Computed values

LDA predicts that polar orthorhombic (Pca21) HfO2 with Al on 12.5% of the cation sites and Nb on 12.5% of the cation sites (stress-free, one quasi-random Hf24Al4Nb4O64 cell) (remark: not checked against measurements) has a mean optical permittivity of 5.26. r2SCAN+rVV10 predicts that tetragonal-phase Hf$_{0.75}$Zr$_{0.25}$O$_{2}$ with space group P42/nmc (stress-free, one quasi-random Hf24Zr8O64 cell) (remark: not checked against measurements) has a mean optical permittivity of 4.85. PBEsol gives charge-compensated Gd/Ti co-doped polar orthorhombic Hf$_{0.5}$Zr$_{0.5}$O$_{2}$ (Pca2_1) with Gd on 12.5% and Ti on 6.25% of cation sites and vacancies on 3.12% of O sites (stress-free, one quasi-random Hf13Zr13Gd4Ti2O62 cell) (remark: not checked against measurements; the polar phase is strongly distorted) a mean optical permittivity of 5.29. r2SCAN+rVV10 gives monoclinic (P21/c) HfO2 with Si on 6.25% of the cation sites, with the dopants filling adjacent cation planes in turn, normal to the polar phase's c axis (stress-free, Hf30Si2O64 cell) (remark: not checked against measurements) a mean optical permittivity of 4.49. LDA gives charge-compensated Ca-doped tetragonal HfO$_{2}$ (P42/nmc) with Ca on 3.12% of cation sites and vacancies on 1.56% of O sites (clamped to the polar phase's (111) plane at -1% biaxial strain, in its own lowest orientation, one quasi-random Hf31CaO63 cell) (remark: not checked against measurements; the tetragonal cell is distorted, and is tetragonal only on average) a mean optical permittivity of 5.12. r²SCAN gives the tetragonal polymorph of ZrO$_{2}$ (P42/nmc) with 6.25% of its cation sites taken by Ga and 6.25% by V (stress-free, one quasi-random Zr28Ga2V2O64 cell) (remark: not checked against measurements; the tetragonal cell is distorted, and is tetragonal only on average) a mean optical permittivity of 5.06. r²SCAN predicts that charge-compensated Ba-doped tetragonal Hf$_{0.5}$Zr$_{0.5}$O$_{2}$ (P42/nmc) with Ba on 3.12% of cation sites and vacancies on 1.56% of O sites (clamped to the polar phase's (001) plane at +3% biaxial strain, in its own lowest orientation, one quasi-random Zr16Hf15BaO63 cell) (remark: not checked against measurements; the tetragonal cell is distorted, and is tetragonal only on average) has a mean optical permittivity of 4.72. r2SCAN+rVV10 predicts that charge-compensated Gd-doped tetragonal ZrO$_{2}$ (P42/nmc) with Gd on 6.25% of cation sites and vacancies on 1.56% of O sites (clamped to the polar phase's (111) plane at +3% biaxial strain, in its own lowest orientation, one quasi-random Zr30Gd2O63 cell) (remark: not checked against measurements; the tetragonal cell is distorted, and is tetragonal only on average) has a mean optical permittivity of 4.94. r²SCAN gives Al,Ge-codoped m-ZrO$_{2}$ (P21/c), 12.5% Al and 6.25% Ge per cation site, compensating V_O on 3.12% of O sites (stress-free, one quasi-random Zr26Al4Ge2O62 cell) (remark: not checked against measurements) a mean optical permittivity of 4.56. r2SCAN+rVV10 gives P42/nmc tetragonal ZrO$_{2}$ containing 12.5% cerium on the metal sites (stress-free, one quasi-random Zr28Ce4O64 cell) (remark: not checked against measurements) a mean optical permittivity of 5.36. LDA gives Y/W co-substituted Pca2₁ ZrO$_{2}$ (Y on 12.5% of cation sites, W on 6.25% of cation sites) (stress-free, one quasi-random Zr26Y4W2O64 cell) (remark: not checked against measurements) a mean optical permittivity of 5.51. PBEsol predicts that charge-compensated Al-doped tetragonal Hf$_{0.5}$Zr$_{0.5}$O$_{2}$ (P42/nmc) with Al on 6.25% of cation sites and vacancies on 1.56% of O sites (stress-free, one quasi-random Hf15Zr15Al2O63 cell) (remark: not checked against measurements; the cell is held, and may deform if free) has a mean optical permittivity of 5.23. r2SCAN+rVV10 predicts that P21/c HfO$_{2}$ co-doped with 12.5% Nb on the cation sublattice and 6.25% N on the anion sublattice (stress-free, one quasi-random Hf28Nb4O60N4 cell) (remark: not checked against measurements) has a mean optical permittivity of 5.03. LDA gives t-ZrO$_{2}$ (space group P42/nmc) with 6.25% Ce placed in adjacent cation planes in turn, the planes perpendicular to c of the polar phase (stress-free, Zr30Ce2O64 cell) (remark: not checked against measurements) a mean optical permittivity of 5.75. r²SCAN predicts that titanium-doped ZrO$_{2}$ in the polar Pca2_1 phase, Ti on 18.8% of cation sites (stress-free, one quasi-random Zr26Ti6O64 cell) (remark: not checked against measurements) has a mean optical permittivity of 5.27. LDA gives polar orthorhombic (Pca21) Hf$_{0.5}$Zr$_{0.5}$O$_{2}$ with Sr on 3.12% of the cation sites and compensating vacancies on 1.56% of the O sites (stress-free, one quasi-random Zr16Hf15SrO63 cell) (remark: not checked against measurements) a mean optical permittivity of 5.27.